Formula	Space group	Method	Volume per atom [Å^3/atom]
Sn2GeS5Se	P3m1	r²SCAN+rVV10	22.5